With r2SCAN, we obtain for the bcc Mo Σ9 (221)[1-10] symmetrical tilt grain boundary containing Ru (substituting for Mo, 3.36 solute atoms per nm²) a nearest-neighbor Ru-Mo distance (shortest) of 2.39 Å, a net atomic charge of the Ru solute from Bader analysis of -0.99 e and a change in grain boundary normal expansion with respect to the clean boundary of -0.05 Å.